DFT results

According to r²SCAN+rVV10//rev-vdW-DF2, the surface reaction MoO2Br2_ads → MoO2Br_ads + Br_ads on Mo(110) with 23.2 × 10¹⁴ cm⁻² of preadsorbed B (1.12 nm² cell) (remark: the same calculation in rev-vdW-DF2 missed its lab check on clean surfaces' barriers) has an activation barrier from the adsorbed reactant of 0.27 eV and an energy of the transition state relative to the gas-phase reactant of -0.31 eV.
At the ωB97M-V//r²SCAN+rVV10 level, CHF3 adsorbed on amorphous Al2O3 with 7.2 F per nm² (coverage 0.90 per nm², intact) (remark: not checked against measurements; one small patch, and a learned potential made the glass; the surface is metastable, as it has a lower form) shows an adsorption energy (negative if bound) of -0.73 eV.
According to r²SCAN+rVV10, Ba-doped m-ZrO2 (P21/c), 3.12 cat% Ba, with 1.56% compensating O vacancies (clamped to the polar phase's (001) plane at +2% biaxial strain, in its own lowest orientation, one quasi-random Zr31BaO63 cell) has a mean Bader charge of Ba of 1.54 e, a mean Bader charge of Zr of 2.68 e and a mean Bader charge of O of -1.34 e.
According to HSE06 on r²SCAN+rVV10 geometries, polar orthorhombic ZrO2 (space group 29) with a cation-site Si fraction of 6.25% ((001) film at -1% biaxial strain, one quasi-random Zr30Si2O64 cell, lowest unconstrained path found for polarization reversal in 32 formula units) (remark: not checked against measurements; the path passes a structure below both polar states) has a switching barrier of 5.9 meV per formula unit.
According to scalar-relativistic MP2, the magnesium–aluminum neutral-atom pair in isolation (lowest electronic state found, relative to the separate atoms) (remark: not checked against measurements) has an interaction energy (0.35 Å apart) of 1039.9 eV, an interaction energy (0.4 Å apart) of 752.8 eV, an interaction energy (0.45 Å apart) of 568.6 eV, an interaction energy (0.5 Å apart) of 447.2 eV, an interaction energy (0.6 Å apart) of 282.6 eV and an interaction energy (0.7 Å apart) of 165.6 eV.
According to r²SCAN+rVV10//rev-vdW-DF2, the bond-breaking step that turns adsorbed HCHO into adsorbed CH2 plus oxygen adatom on Al/Sc-terminated Al3Sc(111) (remark: not checked against measurements) has a reaction energy (each species adsorbed separately) of -2.07 eV.
According to RPBE//rev-vdW-DF2, the reaction Ru(acac)3(g) + 9/2 N2H4(g) → Ru(s) + 9 HCN(g) + 6 CO(g) + 15 H2(g) (acac: acetylacetonate) (remark: this method missed its lab check, putting depositions too far uphill) has an electronic reaction energy of 16.09 eV, a reaction free energy with each gas at 1 bar (200 °C) of -4.74 eV, a reaction free energy with each gas at 1 bar (300 °C) of -8.19 eV and a reaction free energy with each gas at 1 bar (400 °C) of -11.67 eV.
According to r²SCAN+rVV10, the reaction SiCl4(g) + H* → SiCl3* + HCl(g) (exchange with a surface group; the two bonds swap partners) at a surface Si atom on H:Si(111) surface (1.15 nm² cell) (remark: its k-points omit Γ, so the gap may be too wide) has a highest occupied level of the slab (before the step, relative to vacuum) of -5.00 eV, a lowest unoccupied level of the slab (before the step, relative to vacuum) of -3.74 eV and a highest occupied level of the slab (after the step, with any gaseous product gone, relative to vacuum) of -5.32 eV.
According to DFT-PBEsol, P solute atom at the [001] symmetric tilt Σ5 (310) grain boundary in face-centred cubic Cu (one solute atom per 0.81 nm²) (remark: the same calculation in r2SCAN missed its lab check) has a segregation energy from a substitutional site in bulk Cu (negative if bound) (most stable site) of -0.71 eV.
According to r²SCAN ΔSCF, a hydroxyl's O at interstitial H (charge -1; with two electrons trapped on metals) in amorphous InGaZnO_x (In/Ga/Zn molar ratio 1/1/2) (remark: a learned potential made the glass; without the cell's charged background, about 0.2 eV higher per unit of positive charge; some sites may ionize in a larger cell; some sites aren't minima in HSE06; most sites include a lasting rearrangement of the glass; most sites are probably less stable than at charge +1) has a core-level O 1s binding-energy shift (relative to its element's mean in the defect-free film, mean over 21 sites) of 1.13 eV, a core-level O 1s binding-energy shift (relative to its element's mean in the defect-free film, lowest of 21 sites) of 0.34 eV, a core-level O 1s binding-energy shift (relative to its element's mean in the defect-free film, highest of 21 sites) of 1.87 eV, a core-level O 1s binding-energy shift (relative to its element's mean in the defect-free film, mean over the 4 sites where it's bonded to 1 In, 1 Ga and 1 Zn) of 1.16 eV and a core-level O 1s binding-energy shift (relative to its element's mean in the defect-free film, mean over the 9 sites where it's bonded to 1 In and 2 Zn) of 1.04 eV.
At the DFT-PBEsol level, fluorite-type PtSn2 [Fm-3m] (r2SCAN structure) shows a mean Fermi velocity of 9.77 ×10⁵ m/s.
According to DFT (LDA), polar Pca2₁ HfO2 with cation-site fractions of 6.25% La and 6.25% Ta ((001) film at 0% biaxial strain, one quasi-random Hf28La2Ta2O64 cell) (remark: not checked against measurements) has a mean static permittivity (at fixed strain) of 22.9, a static permittivity normal to the film (at fixed strain) of 22.8, a mean optical permittivity of 5.23, a static permittivity along the long axis a (at fixed strain) of 20.4, a static permittivity along b (at fixed strain) of 25.6 and a static permittivity along the polar axis c (at fixed strain) of 22.8.
At the ωB97M-V//ωB97X-D3(BJ) level, gaseous InMe3(thf) (name: trimethyl(tetrahydrofuran)indium) (remark: not checked against measurements; the ion is at best metastable) shows an anion vertical detachment energy (the anion is in loosely held pieces) of 1.13 eV.
At the r²SCAN on HSE06 geometries level, the vacancy-vacancy pair (V_Hf–V_O) in monoclinic hafnium zirconate [Pc] (polar orthorhombic phase, Hf and Zr in alternate (001) planes, charge -3, spin 1/2, on the O site with 2 Hf and 1 Zr at a mean 2.11 Å, about C1 symmetry, nucleus: O with 1 Hf at 1.94 Å and 1 Zr at 1.99 Å, 3.07 Å from the atom with the most spin) shows a quadrupole coupling eQVzz/h of ¹⁷O of -0.87 MHz and a net spin on the atom (in its Voronoi cell) of 0.035 electrons.
According to DFT-r2SCAN, a Ga atom (bonded to 4 O; 3.33 Å from the defect) at interstitial H (charge -1; as H on metal; nearest metals In at 1.9 Å, In at 2.0 Å, Zn at 3.3 Å, Zn at 3.3 Å and Ga at 3.3 Å) in InGaZnO4 (amorphous) (remark: not checked against measurements; a learned potential made the glass; usually not the lowest form at this charge; without the cell's charged background, about 0.2 eV higher per unit of positive charge; with the core hole its sign may differ) has an initial-state Ga 1s binding-energy shift (relative to its element's mean in the defect-free film) of 0.03 eV and an initial-state Ga 1s binding-energy shift (relative to the same atom without the defect) of -0.02 eV.
According to RPBE, an O vacancy near the interface of a HfO2 and SiO2 bilayer on Si(001), HfO2 outermost (0.3 Å into the Si from interface 1, the upper (001) face of Si against SiO2, total charge 0, reaction: Si-Si + H2O → Si-OH + H-Si) (remark: one path at one site in one model; not checked against measurements) has an energy of the initial state relative to the neutral site alone and H2O in the gas of -0.96 eV, an energy of the transition state relative to the neutral site alone and H2O in the gas of 2.14 eV and an energy of the final state relative to the neutral site alone and H2O in the gas of 0.72 eV.
At the r²SCAN+rVV10 level, one N2 molecule in amorphous HfSiO4 (at one cell's bottleneck, in a ring of 2 Hf, 6 Si and 8 O atoms, centred 1.5 Å from the nearest atom of the undisturbed glass, closest contact N to O 2.46 Å) (remark: not checked against measurements; a learned potential made the glass; bonds of the glass change) shows a barrier to permeation (highest point of the easiest path through the glass, relative to the free gas) of 1.10 eV, a barrier to diffusion (highest point of the easiest path through the glass, relative to the lowest site) of 1.47 eV and a zero-point correction to the barrier to permeation of 0.05 eV.
At the r²SCAN ΔSCF on r²SCAN+rVV10 geometries level, an O atom (bonded to C and Hf; one of 4 alike) of intact adsorbed Hf(OEt)4 on silanol-terminated SiO2 (α-cristobalite, (101) face) with 4.9 single ≡Si–OH sites per nm² (coverage 0.61 per nm²) (remark: its lab check passed, but had no case like this; at best metastable, as a reacted form is lower) shows a core-level O 1s binding energy (from the vacuum level of the adsorbate-free surface, calibrated to one measured line) of 536.58 eV, a core-level O 1s binding-energy shift (relative to the substrate's own line) of -1.40 eV, an initial-state part of the O 1s shift (relative to the substrate's own line) of -0.88 eV and a final-state (screening) part of the O 1s shift (relative to the substrate's own line) of -0.52 eV.
At the optB88-vdW//r²SCAN+rVV10 level, the reaction MoOCl4 → MoOCl3* + Cl* on pristine NiSi(010) in the Pnma setting, where b is the smallest lattice parameter (1.13 nm² cell) (remark: r2SCAN+rVV10 missed its lab check on barriers; a structure isn't fully relaxed; the path was followed in a higher electronic state; the slab has a lower form) shows an activation barrier (from the adsorbed state) of 0.08 eV and a transition-state energy (relative to the separated reactants) of -3.64 eV.
According to optB88-vdW//rev-vdW-DF2, *Al(CH3)2ClI + *TiI3 → *Ti(CH3)I3 + *Al(CH3)ClI on Al-terminated Al3Ti(110) (remark: the same calculation in rev-vdW-DF2 missed its lab check; only an estimate, as no saddle converged) has an activation barrier from the separately adsorbed reactants of 0.91 eV.
According to r²SCAN+rVV10, trisilylamine adsorbed on hydroxylated rutile SnO2(110), with 4.7 terminal OH and 4.7 bridging OH per nm² (coverage 0.78 per nm², intact) (remark: not checked against measurements; depends on the slab's thickness; at best metastable, as a reacted form is lower in r2SCAN+rVV10) has an adsorption energy (negative if bound) of -0.54 eV.
At the r²SCAN+rVV10 level, a freestanding ZrO2 membrane with (101) faces and 6 cation layers, derived from the tetragonal P42/nmc polymorph (indexed on a 3.6 × 3.6 × 5.2 Å cell, bare, doped with 2 Y for Zr and 1 O vacancy per 45 Å² cell, dopants in the outermost cation layer) (remark: not checked against measurements) shows a solution energy (taking up bixbyite Y2O3 and giving off monoclinic ZrO2) of -0.649 eV per Y and a change on doping in the vacuum-level step (face near the dopants minus far face) of -0.49 eV.
According to ωB97M-V//ωB97X-D3(BJ), gaseous LaMe⁻ (anion of: methyllanthanum) has a ground-state spin multiplicity of 2.
According to DFT-r2SCAN, Mg_In with added H near the a-Al2O3/a-In3GaZn2O8 interface (2.4 Å into the amorphous In3GaZn2O8 from interface 1) (remark: one site in one model; includes a wider rearrangement of the stack; not checked against measurements) has a binding energy (positive if bound) relative to a free H atom (charge +1 before and after) of 4.32 eV and a binding energy (positive if bound) relative to a free H atom (Fermi level at the VBM of amorphous In3GaZn2O8) of 4.67 eV.